Computed values

[TPSS] tetragonal VSr2GaO6 (space group P4/mmm): mean density of states in a window of roughly ±0.2 eV centred on E_F = 0.091 states/eV per atom
[GGA-PBEsol] tetragonal CdCu2O4 (space group I41/amd) (remark: doubtful: it includes the strain energy of another functional's geometry): formation energy from the elements = -0.60 eV/atom
[AM05] monoclinic ordered In0.5Sc0.25Al0.25N (space group Cm): V/N = 13.8 Å^3/atom
[PET-OMat-S (machine-learned potential)] MnFePt6 (space group Fm-3m): incompressibility = 204 GPa
[r2SCAN+rVV10] cubic CoLaO3 (remark: doubtful): magnetization M = 0.32 μB per atom; vs measured: CoLaO3 (phase not stated): saturation moment per atom = 0.14 μB (epitaxial film under tensile strain)
[GGA-PBE] EuAg5 (space group P6/mmm): computed energy gap = 0.00 eV
[PBE+D3(BJ)] hexagonal ordered GaSe0.5S0.5 (space group P-6m2), -1% [1-100] uniaxial strain: average electron effective mass = 0.17 mₑ
[GGA-PBEsol] Mg3Mn4O7 (space group Immm): magnetization M = 1.33 μB per atom
[PET-OMat-S (machine-learned potential)] rhombohedral SnCdFe3 (space group R3m), +0.75% (0001) biaxial strain: strain energy per atom = 1.086 meV per atom, average of the two in-plane principal stresses (tension taken as positive) = 1.448 GPa
[PBE+D3(BJ)] tetragonal BiIn (space group P4/nmm), +2.4% axial strain along [001] at fixed cross-section: mean density of states in a window of roughly ±0.2 eV centred on E_F = 0.280 states/eV per atom, strain energy per atom = 2.418 meV per atom, uniaxial stress (tension positive) = 1.011 GPa
[HSE06] 2H-WSe2, P = 1.5 GPa: computed energy gap = 1.21 eV; vs measured: WSe2 (P63/mmc) at ambient pressure: band gap = 1.22 eV (indirect)
[GGA-PBE] monoclinic ordered Sn0.75Ge0.25O2 (space group P2), +2% [010] uniaxial strain: computed lowest direct bandgap = 0.463 eV
[r2SCAN+rVV10] monoclinic InS (space group C2/m) (remark: doubtful: it includes the strain energy of another functional's geometry): relative energy vs. the P63/mmc polymorph = 0.74 meV per atom
[PBE+D3(BJ)] AlB5As6 (space group P-6m2) (remark: doubtful): elastic stiffness constant C44 = 9.40 GPa, Hill-averaged Poisson ratio = 0.241
[optB86b-vdW] tetragonal ScSi2TaO8 (space group I-4m2) (remark: doubtful: it includes the strain energy of another functional's geometry): formation energy from the elements = -3.17 eV/atom
[GGA-PBE] orthorhombic TiNbSiGe (space group Pmmm): V/N = 16.0 Å^3/atom
[GGA-PBEsol] CaCoO3 (space group Pm-3m): lattice parameter a = 3.704 Å, density = 4.804 g/cm3, average nearest-neighbor distance = 2.005 Å; vs measured: a = 3.734 Å (cubic perovskite)
[GGA-PBE] monoclinic In3Cu4ScO8 (space group C2/m), +1.6% (001) biaxial strain, out-of-plane dimension fixed: average electron effective mass = 0.50 mₑ
[r²SCAN] sylvanite AgAuTe4, +1.5% axial strain along [010] at fixed cross-section: average nearest-neighbor distance = 2.713 Å, shortest Te nearest-neighbour distance = 2.688 Å, distance from tellurium to the furthest atom in its first coordination sphere = 3.418 Å
[revPBE] orthorhombic CSiO4 (space group Cmmm) (remark: doubtful): hole effective mass (harmonic mean over directions) = 2.404 mₑ
[GGA-PBE] tetragonal Co5Mn3C2 (space group P4/mbm): V/N = 10.2 Å^3/atom
[PBE+D3(BJ)] hexagonal ReMoTe4 (space group P-6m2): formation energy from the elements = -0.03 eV/atom
[r2SCAN+D4] Ga4P2AsSb (space group Amm2), +3% uniaxial strain along [100]: computed energy gap = 0.50 eV
[MACE-MPA-0+D3(BJ) (machine-learned potential)] rhombohedral InGaO3 (space group R32), +1.5% axial strain along [0001] at fixed cross-section: strain energy per atom = 2.036 meV per atom, uniaxial stress (tension positive) = 3.816 GPa